Computed values

TaNbIn(100) (space group I4mm), d_slab = 8.7 Å by r²SCAN+rVV10+SOC (remark: doubtful: it includes the strain energy of another functional's geometry) => surface energy γ 2.62 J/m2
SrRuIrGa2(100) (space group I-4m2), d_slab = 12.7 Å by HSE06 (remark: doubtful: it includes the strain energy of another functional's geometry) => surface energy γ 1.49 J/m2
Au4Si (space group C2221), (110) surface, 14.0 Å film by r2SCAN => surface energy γ 0.89 J/m2
Ag2AsSe3 (space group Imm2), (100) surface, 9.1 Å film by LDA (remark: doubtful: it includes the strain energy of another functional's geometry) => surface energy γ 0.29 J/m2
MgTi5 (space group P-6m2), (11-20) surface, 4.4 Å film by PBEsol => surface energy γ 1.79 J/m2
CdZn3S3Te (space group Cm), (010) surface, 9.9 Å film by PBEsol => surface energy γ 0.21 J/m2
PtSbSe (space group Pmn21), (010) surface, 20.7 Å film by BEEF-vdW (remark: doubtful: it includes the strain energy of another functional's geometry) => surface energy γ 1.17 J/m2
SiC(010) (space group Cm), d_slab = 5.9 Å by WC (remark: doubtful: it includes the strain energy of another functional's geometry) => surface energy γ 1.21 J/m2; vs observed: SiC (phase not stated): mean surface energy = 2.8 J/m² (ceramic)
Be2Zn3Se5(11-20) (space group R3m), d_slab = 7.7 Å by PBEsol => surface energy γ 0.40 J/m2
La3CuO6 (space group P2/m), (110) surface, 9.5 Å film by r²SCAN+D3(BJ)-ATM => surface energy γ 0.94 J/m2
Sc8InS4(101) (space group I4/m), d_slab = 3.4 Å by r2SCAN => surface energy γ 1.22 J/m2
K2SCl6(001) (space group C2/m), d_slab = 11.1 Å by PBEsol => surface energy γ 0.08 J/m2
ZrCoGe (space group P4/nmm), (001) surface, 6.4 Å film by TM (remark: doubtful: it includes the strain energy of another functional's geometry) => surface energy γ 1.68 J/m2
Rh3Cu7(110) (space group C2/m), d_slab = 3.5 Å by HSE06 (remark: doubtful: it includes the strain energy of another functional's geometry) => surface energy γ 1.79 J/m2
Ir(0001) (space group R-3m), d_slab = 13.3 Å by HISS (remark: doubtful: it includes the strain energy of another functional's geometry) => surface energy γ 2.45 J/m2
YMoN3(110) (space group P2_1/m), d_slab = 8.9 Å by PBEsol => surface energy γ 0.92 J/m2
MgLaYAl(110) (space group F-43m), d_slab = 5.3 Å by PBEsol => surface energy γ 1.07 J/m2
MgMnAu2(110) (space group P4/mmm), d_slab = 11.3 Å by mBEEF (remark: doubtful: it includes the strain energy of another functional's geometry) => surface energy γ 0.98 J/m2
Ni2AuAgSn4(010) (space group C2/m), d_slab = 4.1 Å by BEEF-vdW (remark: doubtful: it includes the strain energy of another functional's geometry) => surface energy γ 0.67 J/m2
CsScMnBr6(11-20) (space group P312), d_slab = 3.4 Å by CHGNet 0.3.0 (machine-learned potential) => surface energy γ 0.07 J/m2
WIr2Ga(110) (space group P4/mmm), d_slab = 8.0 Å by r2SCAN => surface energy γ 2.68 J/m2
YZnAsO(11-20) (space group R-3m), d_slab = 3.9 Å by r2SCAN => surface energy γ 0.84 J/m2
Ru2PtNiAl4 (space group P4mm), (110) surface, 8.5 Å film by HSE06 (remark: doubtful: it includes the strain energy of another functional's geometry) => surface energy γ 1.97 J/m2
AgCu3Au4Sn4(010) (space group C2/m), d_slab = 6.5 Å by MACE-MPA-0 (machine-learned potential) => surface energy γ 0.49 J/m2
Ti2Co3Si (space group P63/mmc), (10-10) surface, 4.1 Å film by r2SCAN => surface energy γ 2.85 J/m2
Zr2O(11-20) (space group P-3m1), d_slab = 4.9 Å by PBEsol => surface energy γ 1.86 J/m2
PtCu(001) (space group I4_1/amd), d_slab = 20.9 Å by HSE06 (remark: doubtful: it includes the strain energy of another functional's geometry) => surface energy γ 1.86 J/m2
ZrCd(101) (space group P4/nmm), d_slab = 8.7 Å by PET-OMAD-S (machine-learned potential) => surface energy γ 1.42 J/m2
YScAs (space group P4/nmm), (101) surface, 7.2 Å film by PBEsol => surface energy γ 1.63 J/m2
CdGeN2 (space group I-42d), (110) surface, 5.2 Å film by HSE06 => surface energy γ 1.58 J/m2
SrZnGa2(001) (space group Cmcm), d_slab = 6.7 Å by r²SCAN+SOC (remark: doubtful: it includes the strain energy of another functional's geometry) => surface energy γ 0.61 J/m2
Mg6In2N(111) (space group Fm-3m), d_slab = 5.1 Å by r2SCAN => surface energy γ 0.62 J/m2